First-principles data

compound, space group, theory, remark, result, experiment
lanthanum indium fluoride LaInF₆, "Fm3̄m, no. 225", r2SCAN meta-GGA, has imaginary modes, maximum phonon frequency 590 cm^-1, -
RbCrUO₆(OH)·H₂O, "P2₁/c, no. 14", r2SCAN meta-GGA, -, maximum phonon frequency 3666 cm^-1; highest longitudinal-optic mode frequency at the Brillouin zone centre 3666 cm^-1; ⟨ω_ph⟩ 631 cm^-1; Debye temp. (from avg. phonon frequency) 1210 K; widest gap in the phonon density of states 1887 cm^-1; zero-point vibrational energy (ZPVE) 117.3 meV atom⁻¹, -
Y₂Rh₆BC, "Fm3̄m, no. 225", r2SCAN meta-GGA, -, maximum phonon frequency 628 cm^-1; ⟨ω_ph⟩ 223 cm^-1; Debye temp. (from avg. phonon frequency) 427 K; widest gap in the phonon density of states 140 cm^-1; zero-point vibrational energy (ZPVE) 41.4 meV atom⁻¹; specific heat at constant volume at 298 K 0.270 kJ/(kg K), -
BaBiO(BO3), Pnma, r2SCAN meta-GGA, -, maximum phonon frequency 1373 cm^-1; highest longitudinal-optic mode frequency at the Brillouin zone centre 1373 cm^-1; ⟨ω_ph⟩ 403 cm^-1; Debye temp. (from avg. phonon frequency) 774 K; widest gap in the phonon density of states 292 cm^-1; zero-point vibrational energy (ZPVE) 75.0 meV atom⁻¹, -
Nb₄SiSe₈, "R3m, no. 160", r2SCAN meta-GGA, -, maximum phonon frequency 366 cm^-1; highest longitudinal-optic mode frequency at the Brillouin zone centre 366 cm^-1; ⟨ω_ph⟩ 184 cm^-1; Debye temp. (from avg. phonon frequency) 352 K; widest gap in the phonon density of states 23 cm^-1; zero-point vibrational energy (ZPVE) 34.1 meV atom⁻¹, -
hafnium gallium carbide Hf₃GaC, "Cmcm, no. 63", r2SCAN meta-GGA, -, maximum phonon frequency 597 cm^-1; ⟨ω_ph⟩ 222 cm^-1; Debye temp. (from avg. phonon frequency) 425 K; widest gap in the phonon density of states 300 cm^-1; zero-point vibrational energy (ZPVE) 41.2 meV atom⁻¹; specific heat at constant volume at 298 K 0.178 kJ/(kg K), -
potassium manganese telluride K₂MnTe₂, "Ibam, no. 72", r²SCAN+rVV10, -, maximum phonon frequency 207 cm^-1; highest longitudinal-optic mode frequency at the Brillouin zone centre 207 cm^-1; ⟨ω_ph⟩ 107 cm^-1; Debye temp. (from avg. phonon frequency) 205 K; widest gap in the phonon density of states 23 cm^-1; zero-point vibrational energy (ZPVE) 19.9 meV atom⁻¹, -
Pb₂(CO₃)F₂, "Pbcn, no. 60", r2SCAN meta-GGA, -, maximum phonon frequency 1472 cm^-1; highest longitudinal-optic mode frequency at the Brillouin zone centre 1472 cm^-1; ⟨ω_ph⟩ 365 cm^-1; Debye temp. (from avg. phonon frequency) 700 K; widest gap in the phonon density of states 354 cm^-1; zero-point vibrational energy (ZPVE) 67.8 meV atom⁻¹, -
tungsten tetrachloride, "P1̄, no. 2", r²SCAN+U+rVV10, -, maximum phonon frequency 391 cm^-1; highest longitudinal-optic mode frequency at the Brillouin zone centre 390 cm^-1; ⟨ω_ph⟩ 187 cm^-1; Debye temp. (from avg. phonon frequency) 359 K; widest gap in the phonon density of states 49 cm^-1; zero-point vibrational energy (ZPVE) 34.8 meV atom⁻¹, -
strontium niobium oxide Sr₅Nb₅O₁₇, "Pnnm, no. 58", r2SCAN meta-GGA, "has imaginary modes; may be too low, without LO-TO splitting", maximum phonon frequency 852 cm^-1, -
stannite-type Cu₂HgSnS₄, -, r2SCAN meta-GGA, "may be too low, without LO-TO splitting", maximum phonon frequency 351 cm^-1, -
NaCl-type holmium monoselenide, -, r2SCAN meta-GGA, -, maximum phonon frequency 191 cm^-1; ⟨ω_ph⟩ 124 cm^-1; Debye temp. (from avg. phonon frequency) 238 K; widest gap in the phonon density of states 75 cm^-1; zero-point vibrational energy (ZPVE) 23.1 meV atom⁻¹; specific heat at constant volume at 298 K 0.197 kJ/(kg K), -
Hg₃OCl₄, "P2₁3, no. 198", r2SCAN meta-GGA, -, maximum phonon frequency 596 cm^-1; highest longitudinal-optic mode frequency at the Brillouin zone centre 596 cm^-1; ⟨ω_ph⟩ 157 cm^-1; Debye temp. (from avg. phonon frequency) 301 K; widest gap in the phonon density of states 238 cm^-1; zero-point vibrational energy (ZPVE) 29.1 meV atom⁻¹, -
LaNbO4, Cmc21, r2SCAN meta-GGA, -, maximum phonon frequency 866 cm^-1; highest longitudinal-optic mode frequency at the Brillouin zone centre 838 cm^-1, -
Mg-Zr-Pd-Bi compound MgZrPd₂Bi₂, "I4̄2d, no. 122", r2SCAN meta-GGA, "may be too low, without LO-TO splitting", maximum phonon frequency 214 cm^-1, -
lanthanum copper palladium oxide La₂CuPdO₆, "P2₁/c, no. 14", r2SCAN meta-GGA, "has imaginary modes; may be too low, without LO-TO splitting", maximum phonon frequency 557 cm^-1, -
Zn2GaPN4, I-4, r2SCAN meta-GGA, -, maximum phonon frequency 971 cm^-1; highest longitudinal-optic mode frequency at the Brillouin zone centre 971 cm^-1; ⟨ω_ph⟩ 462 cm^-1; Debye temp. (from avg. phonon frequency) 886 K; widest gap in the phonon density of states 129 cm^-1; zero-point vibrational energy (ZPVE) 85.9 meV atom⁻¹, -
Sr-Ni-Al compound SrNi₂Al₉, "P6/mmm, no. 191", r2SCAN meta-GGA, -, maximum phonon frequency 468 cm^-1; ⟨ω_ph⟩ 229 cm^-1; Debye temp. (from avg. phonon frequency) 439 K; widest gap in the phonon density of states 124 cm^-1; zero-point vibrational energy (ZPVE) 42.6 meV atom⁻¹; specific heat at constant volume at 298 K 0.597 kJ/(kg K), -
AgCd₂GaSe₂S₂, "Cm, no. 8", r²SCAN+rVV10, -, maximum phonon frequency 371 cm^-1; highest longitudinal-optic mode frequency at the Brillouin zone centre 369 cm^-1; ⟨ω_ph⟩ 153 cm^-1; Debye temp. (from avg. phonon frequency) 293 K; widest gap in the phonon density of states 45 cm^-1; zero-point vibrational energy (ZPVE) 28.4 meV atom⁻¹, -
beta-aluminum hydride, -, r2SCAN meta-GGA, -, maximum phonon frequency 2024 cm^-1; ⟨ω_ph⟩ 934 cm^-1; Debye temp. (from avg. phonon frequency) 1791 K; widest gap in the phonon density of states 414 cm^-1; zero-point vibrational energy (ZPVE) 173.6 meV atom⁻¹; specific heat at constant volume at 298 K 1.27 kJ/(kg K), -
chalcopyrite copper aluminum ditelluride, -, r²SCAN+rVV10, -, maximum phonon frequency 338 cm^-1; highest longitudinal-optic mode frequency at the Brillouin zone centre 334 cm^-1; ⟨ω_ph⟩ 161 cm^-1; Debye temp. (from avg. phonon frequency) 308 K; widest gap in the phonon density of states 112 cm^-1; zero-point vibrational energy (ZPVE) 29.9 meV atom⁻¹, Debye temperature = 303 K (chalcopyrite)
MnVP₂O₇, "C2, no. 5", r²SCAN+U, -, maximum phonon frequency 1216 cm^-1; highest longitudinal-optic mode frequency at the Brillouin zone centre 1206 cm^-1; ⟨ω_ph⟩ 486 cm^-1; Debye temp. (from avg. phonon frequency) 932 K; widest gap in the phonon density of states 205 cm^-1; zero-point vibrational energy (ZPVE) 90.4 meV atom⁻¹, -
molybdenum trichloride, "P3̄1c, no. 163", r²SCAN+U+rVV10, -, maximum phonon frequency 344 cm^-1; ⟨ω_ph⟩ 195 cm^-1; Debye temp. (from avg. phonon frequency) 375 K; widest gap in the phonon density of states 89 cm^-1; zero-point vibrational energy (ZPVE) 36.3 meV atom⁻¹; specific heat at constant volume at 298 K 0.452 kJ/(kg K), -
C36 Laves phase HfZn₂, -, r2SCAN meta-GGA, -, maximum phonon frequency 273 cm^-1; ⟨ω_ph⟩ 140 cm^-1; Debye temp. (from avg. phonon frequency) 269 K; widest gap in the phonon density of states 0 cm^-1; zero-point vibrational energy (ZPVE) 26.1 meV atom⁻¹; specific heat at constant volume at 298 K 0.232 kJ/(kg K), "HfZn2 (cubic Laves, MgCu2 type, Fd-3m): Debye temperature = 289 K (calorimetric, low-temperature heat capacity)"
benitoite-type KCaP₃O₉, -, r2SCAN meta-GGA, -, maximum phonon frequency 1336 cm^-1; ⟨ω_ph⟩ 491 cm^-1; Debye temp. (from avg. phonon frequency) 942 K; widest gap in the phonon density of states 136 cm^-1; zero-point vibrational energy (ZPVE) 91.3 meV atom⁻¹; specific heat at constant volume at 298 K 0.724 kJ/(kg K), -
AlPoBr, P21/c, r²SCAN+rVV10, -, maximum phonon frequency 410 cm^-1; highest longitudinal-optic mode frequency at the Brillouin zone centre 410 cm^-1; ⟨ω_ph⟩ 150 cm^-1; Debye temp. (from avg. phonon frequency) 288 K; widest gap in the phonon density of states 93 cm^-1; zero-point vibrational energy (ZPVE) 27.9 meV atom⁻¹, -
NiAs-type manganese selenide, -, r2SCAN meta-GGA, -, maximum phonon frequency 229 cm^-1; highest longitudinal-optic mode frequency at the Brillouin zone centre 229 cm^-1; ⟨ω_ph⟩ 133 cm^-1; Debye temp. (from avg. phonon frequency) 256 K; widest gap in the phonon density of states 0 cm^-1; zero-point vibrational energy (ZPVE) 24.8 meV atom⁻¹, "MnSe (cubic, Fm-3m): Debye temperature = 360 K"
K3GaS3, P21/c, r²SCAN+rVV10, -, maximum phonon frequency 391 cm^-1; highest longitudinal-optic mode frequency at the Brillouin zone centre 391 cm^-1; ⟨ω_ph⟩ 162 cm^-1; Debye temp. (from avg. phonon frequency) 311 K; widest gap in the phonon density of states 40 cm^-1; zero-point vibrational energy (ZPVE) 30.2 meV atom⁻¹, -
ordered Mg₀.₂₅Hg₀.₂₅Zn₀.₅S, "I4̄2m, no. 121", r2SCAN meta-GGA, -, maximum phonon frequency 400 cm^-1; highest longitudinal-optic mode frequency at the Brillouin zone centre 400 cm^-1; ⟨ω_ph⟩ 205 cm^-1; Debye temp. (from avg. phonon frequency) 393 K; widest gap in the phonon density of states 25 cm^-1; zero-point vibrational energy (ZPVE) 38.1 meV atom⁻¹, -
strontium bismuth aluminum oxide SrBi₂Al₂O₇, "R32, no. 155", r2SCAN meta-GGA, -, maximum phonon frequency 949 cm^-1; highest longitudinal-optic mode frequency at the Brillouin zone centre 949 cm^-1; ⟨ω_ph⟩ 361 cm^-1; Debye temp. (from avg. phonon frequency) 692 K; widest gap in the phonon density of states 114 cm^-1; zero-point vibrational energy (ZPVE) 67.1 meV atom⁻¹, -
cobalt tellurite, "Pnma, no. 62", r²SCAN+U, -, maximum phonon frequency 723 cm^-1; highest longitudinal-optic mode frequency at the Brillouin zone centre 723 cm^-1; ⟨ω_ph⟩ 318 cm^-1; Debye temp. (from avg. phonon frequency) 609 K; widest gap in the phonon density of states 88 cm^-1; zero-point vibrational energy (ZPVE) 59.1 meV atom⁻¹, -
nickel titanium sulfide NiTi₂S₄, "C2/m, no. 12", r2SCAN meta-GGA, -, maximum phonon frequency 399 cm^-1; ⟨ω_ph⟩ 233 cm^-1; Debye temp. (from avg. phonon frequency) 447 K; widest gap in the phonon density of states 28 cm^-1; zero-point vibrational energy (ZPVE) 43.4 meV atom⁻¹; specific heat at constant volume at 298 K 0.550 kJ/(kg K), -